CuFeP2O7 (P1) by HSE06 → theoretical E$_g$ (direct) 0.72 eV
C$_{16}$H$_{16}$Cl$_2$N$_4$ (P-1) by r²SCAN+rVV10 → m$_e$* at 13° from c 3.2 m_e, m$_e$* at 16° from the (010) plane normal 7.2 m_e, electron mass in a direction 15° away from the perpendicular to the b–c plane 23 m_e
Tb$_7$CoI$_{12}$ (R-3) by r²SCAN+rVV10 → B/G 1.50, speed of longitudinal sound waves 2.59 km s⁻¹, shear sound velocity 1.54 km s⁻¹, average acoustic velocity 1.70 km s⁻¹, Debye temperature 153 K, glass limit of κ$_{lat}$ 0.29 W m⁻¹ K⁻¹
CrRh3 (Pm-3m) by r2SCAN → shortest Cr–Rh distance 2.68 Å
Sc3GaS6 (Cmc21) by r2SCAN → incompressibility 76 GPa
Sc3Mg2Pd2 (C2/m) by r2SCAN → absorption cross section per unit volume of a small sphere in water from 400 to 700 nm 24 μm²/μm³, absorption cross section per unit volume of a small sphere in water from 700 to 1350 nm 6.0 μm²/μm³
Sr$_8$Ca (I4/mmm) by r2SCAN → cell volume per atom 55.4 Å^3/atom
C$_{13}$H$_{12}$ClNO$_2$ (P-1) by r²SCAN + spin-orbit coupling → spin splitting of the valence band 0.00 meV, spin-splitting coefficient α$_{VB}$ 0.00 eV Å, CB spin splitting 0.00 meV, spin-splitting parameter α of the conduction band 0.00 eV Å
Sc$_2$TiInC (P4/mmm) by r2SCAN → interband part of Im ε(ω) at a photon energy of 0.5 eV 14, interband part of Im ε(ω) at a photon energy of 0.75 eV 4.2, interband part of Im ε(ω) at a photon energy of 1 eV 7.7, interband part of Im ε(ω) at a photon energy of 1.25 eV 14, interband part of Im ε(ω) at a photon energy of 1.5 eV 18, interband part of Im ε(ω) at a photon energy of 2 eV 20
Ba$_2$AgZnN (P2$_1$/m) by r²SCAN+rVV10 (remark: metallic, and in good metals electrons carry most of the heat) → B/G 3.01, speed of longitudinal sound waves 2.80 km s⁻¹, shear sound velocity 1.34 km s⁻¹, average acoustic velocity 1.51 km s⁻¹, Debye temperature 150 K, glass limit of κ$_{lat}$ 0.34 W m⁻¹ K⁻¹
KNaPuSe$_3$ (P2$_1$/m) by r²SCAN+rVV10 shifted to the HSE06 gap → n(0) 2.70, optical permittivity ε$_{opt}$ 7.31, real refractive index (589 nm) 2.03, long-wavelength birefringence 0.695, birefringence value (Δn) at λ = 589 nm 0.646, E$_{onset}$ (direct absorption, α = 1/μm) 1.23 eV
Ca5CuO6 (C2/m) by HSE06 → theoretical bandgap energy 3.01 eV